Crystal  System  Method  Remark  Substitution energy [eV]
thortveitite-type magnesium diarsenate  P-on-As substitution (P$_{\mathrm{As}}$), 1 of 6 replaced  LDA  doubtful: it includes the strain energy of another functional's geometry  -4.04